Ba3Sc4O9 in R-3m | r2SCAN | bulk modulus 131 GPa
YNiPd2Ga4 in R-3m | r2SCAN | bulk modulus 116 GPa
La2RuIr3As4 in No. 115 | r2SCAN | bulk modulus 162 GPa
ScAgGaSn in No. 47 | r2SCAN | bulk modulus 84 GPa
Ba2In2O5 in No. 25 | r2SCAN | bulk modulus 108 GPa
NbNiGe in No. 62 | r2SCAN | bulk modulus 204 GPa
CaFeIrSi2 in I-4m2 | r2SCAN | bulk modulus 123 GPa
BaIrAs in P213 | r2SCAN+rVV10 | bulk modulus 91 GPa